{"formula": "intermetallic YFeOs", "sg": "Imma", "xc": "r2SCAN with spin-orbit coupling, self-consistent", "MCA constant K from self-consistent r2SCAN calculations [MJ/m³]": 6.72, "self-consistent r2SCAN magnetic anisotropy energy per magnetic atom [meV]": 2.186}
{"formula": "CaAl2S4", "sg": "P2/c", "xc": "DFT-r2SCAN", "calculated density [g/cm^3]": 2.60, "E_coh [eV per atom]": 4.58}
{"formula": "OSeV", "sg": "Pnma", "xc": "r2SCAN+rVV10", "ΔEf [eV per atom]": -1.63}
{"formula": "CoMnAlO4", "sg": "Imma", "xc": "r2SCAN+U", "bulk modulus K [GPa]": 188}